DFT results

Calculations on substitutional S on the C site at a pure-edge threading dislocation (b = a) in SiC (silicon carbide) [No. 186] (4H polytype, Burgers vector 1/3⟨11-20⟩, line along [0001], glide plane (1-100), lowest core structure found, one defect per 10.1 Å of line) with HSE06 on r2SCAN geometries (remark: the same calculation in r2SCAN missed its lab check in Si; may not be converged with the cell's size; a better reconstructed core would probably bind less) yield a defect–dislocation interaction energy, attraction counted as positive, Fermi energy 0.97 eV above the valence band edge of 3.35 eV and a defect–dislocation interaction energy, attraction counted as positive, Fermi energy 1.89 eV above the valence band edge of 4.88 eV.
With DFT-r2SCAN, we obtain for O dopant at an Si lattice site, 1/2⟨110⟩{001} Lomer edge dislocation, in Si (silicon) [No. 227] (Burgers vector 1/2⟨110⟩, line along ⟨110⟩, glide plane (001), core structure: 5/7 ring, one defect per 15.4 Å of line) (remark: this method missed its lab check; the crystal between the cell's cores is strongly sheared) a defect–dislocation interaction energy at defect charge q = 0, with attraction counted as positive of 1.61 eV.
Calculations on Sb on As's site at the perfect screw dislocation in GaAs [F-43m] (Burgers vector 1/2⟨110⟩, line along ⟨110⟩, core structure: glide set, reconstructed with a double period, one defect per 16.0 Å of line) with DFT-r2SCAN (remark: this method missed its lab check in Si) yield a defect–dislocation interaction energy at defect charge q = 0, with attraction counted as positive of 0.35 eV.